Task: estimate the rev-vdW-DF2 result for IrF6* ⟶ IrF5* + F* on a 7.6 nm⁻² I-precovered, Si-terminated IrSi(011) surface (b < a < c) (1.57 nm² cell) (remark: the layer rearranges into a higher form than its reference, and a lower one may exist).
Answer: breaking Ir-F bond distance at the TS 2.64 Å, magnitude of the TS imaginary frequency with the slab atoms held fixed 44 cm^-1, Q_ads^TS (Bader, net) -2.20 e and ZPE(TS) − ZPE(reactant state) -0.01 eV